When Mg3Pt2 (space group Immm, no. 71) is calculated with DFT (r2SCAN), the reflection dip wavelength λ_dip is 520 nm and the reflectance at the dip is 43 %. When LaRh3Sn2 (space group P6/mmm, no. 191) is calculated with DFT (r2SCAN), the reflection dip wavelength λ_dip is 520 nm and the reflectance at the dip is 43 %.